S3 Se1 Zn4 in P-43m, #215, Pb_Zn, ordered alloy
functional: r²SCAN
Bader charge on Pb for defect charge state q = +2: 1.22 e
Bader charge on Pb for defect charge state q = +1: 1.07 e
Bader charge on Pb for defect charge state q = 0: 0.98 e